Computed values

| Formula | Space group | Functional | Remark | Formation energy per atom [eV atom⁻¹] | lab value |
|---|---|---|---|---|---|
| GeBi2Sb2Se7 | P3m1, trigonal | rev-vdW-DF2 | - | -0.32 | - |
| NiAg | P4/mmm | rev-vdW-DF2 | doubtful: it includes the strain energy of another functional's geometry | 0.28 | - |
| AlB2 | P6/mmm, hexagonal | MACE-MPA-0 (machine-learned potential) | - | -0.07 | formation enthalpy = -16 kcal/mol (298 K) |
| PtCrAs | P-62m, hexagonal | DFT (PBE) | - | -0.12 | - |
| YHF2 | P4/mmm, tetragonal | DFT (PBE) | - | -2.84 | - |
| AgNaIBr | R3m, rhombohedral | rSCAN | - | -1.08 | - |
| SnPdNiAg | Amm2, orthorhombic | vdW-DF-cx | - | -0.16 | - |
| VTaO5 | P2/m, monoclinic | DFT (PBEsol) | - | -2.53 | - |
| In4GaN5 | R-3m | DFT (PBE) | - | 0.30 | - |
| ScAgCs2Cl6 | Fm-3m, cubic | SevenNet-0 (machine-learned potential) | - | -1.88 | - |
| ZrVTi2Ge2Si6 | C2 | DFT (LDA) | doubtful: it includes the strain energy of another functional's geometry | -0.57 | - |
| Hf4C3N | Pm-3m | DFT (PBEsol) | - | -1.40 | - |